Calculated properties

TaSi<sub>2</sub> (P6<sub>2</sub>22), In in solid solution, element-rich limits at μ<sub>i</sub> = μ<sub>i</sub>(pure element) or where a vacancy formation energy reaches zero, other compounds neglected | RPBE on r²SCAN geometries (remark: the same calculation in r2SCAN missed its lab check) | equilibrium E<sub>a</sub> for Si-vacancy-assisted diffusion from the ground-state site, Ta-rich 1.82 eV | Q (V_Si mechanism, equilibrium, Si-rich, from the most stable site) 2.48 eV
MoSi2 (I4/mmm), dissolved Ca, rich limits set by the pure elements or spontaneous vacancies, ignoring other compounds | r2SCAN (remark: this method missed its lab check; may not be converged with the cell's size; this route is in doubt) | equilibrium E<sub>a</sub> for Si-vacancy-assisted diffusion from the ground-state site, Mo-rich 1.95 eV | Q (V_Si mechanism, equilibrium, Si-rich, from the most stable site) 2.85 eV
RuSi (Pm-3m), Cr in solid solution, element-rich limits at μ<sub>i</sub> = μ<sub>i</sub>(pure element) or where a vacancy formation energy reaches zero, other compounds neglected | PBEsol on r²SCAN geometries (remark: the same calculation in r2SCAN missed its lab check) | equilibrium E<sub>a</sub> for Si-vacancy-assisted diffusion from the ground-state site, Ru-rich 3.99 eV | Q (V_Si mechanism, equilibrium, Si-rich, from the most stable site) 6.76 eV